| crystal | symmetry | method | result |
|---|---|---|---|
| GaAlB₄N₆ | P3m1, #156 | MACE-MPA-0 (machine-learned potential) | VRH shear modulus G 152.2 GPa; Young's modulus (Voigt–Reuss–Hill average) 382.8 GPa; c11 488.9 GPa; c12 157.9 GPa; c13 95.10 GPa; c33 707.8 GPa |
| YScAlN₃ | C2/c, #15 | PET-OMat-S (machine-learned potential) | VRH shear modulus G 100.2 GPa; Young's modulus (Voigt–Reuss–Hill average) 253.7 GPa; highest Gamma-point phonon wavenumber of the calculated cell 656.0 cm-1 |
| ordered W₀.₅Mo₀.₅N | P6₃/mmc, #194 | PET-OMat-S (machine-learned potential) | VRH shear modulus G 216.9 GPa; Young's modulus (Voigt–Reuss–Hill average) 544.1 GPa; c11 635.5 GPa; c12 243.2 GPa; c13 206.8 GPa; c33 739.2 GPa |
| Mg₂Zn₅CdO₈ | Pm, #6 | MACE-MPA-0+D3(BJ) (machine-learned potential) | VRH shear modulus G 36.40 GPa; Young's modulus (Voigt–Reuss–Hill average) 99.52 GPa; highest Gamma-point phonon wavenumber of the calculated cell 589.3 cm-1; formation energy referenced to the Pm phases of MgZn₃O₄ and MgCd₃O₄ 11.30 meV per atom; Poisson's ratio from the Hill-averaged bulk and shear moduli 0.367; longitudinal sound velocity v_l (polycrystalline) 5.840 km s⁻¹ |
| LuNbO₄ | P2₁, #4 | MACE-MPA-0 (machine-learned potential) | VRH shear modulus G 79.91 GPa; Young's modulus (Voigt–Reuss–Hill average) 208.8 GPa; highest Gamma-point phonon wavenumber of the calculated cell 733.2 cm-1; Poisson's ratio from the Hill-averaged bulk and shear moduli 0.306; longitudinal sound velocity v_l (polycrystalline) 6.114 km s⁻¹; polycrystalline transverse sound velocity 3.232 km s⁻¹ |
| In2GaAsSb2 | P3m1 | PET-OMat-S (machine-learned potential) | VRH shear modulus G 21.44 GPa; Young's modulus (Voigt–Reuss–Hill average) 54.79 GPa; c11 73.20 GPa; c12 27.12 GPa; c13 22.07 GPa; c33 80.67 GPa |
| W₂MoSi₆ | C2/m, #12 | MACE-MPA-0 (machine-learned potential) | VRH shear modulus G 193.4 GPa; Young's modulus (Voigt–Reuss–Hill average) 474.3 GPa |
| LaZn₂Pt₃ | Cmmm, #65 | SevenNet-l3i5 (machine-learned potential) | VRH shear modulus G 36.92 GPa; Young's modulus (Voigt–Reuss–Hill average) 101.8 GPa; highest Gamma-point phonon wavenumber of the calculated cell 233.6 cm-1; formation energy referenced to the P6/mmm phases of LaZn₅ and LaPt₅ -220.9 meV per atom; Poisson's ratio from the Hill-averaged bulk and shear moduli 0.379; longitudinal sound velocity v_l (polycrystalline) 3.863 km s⁻¹ |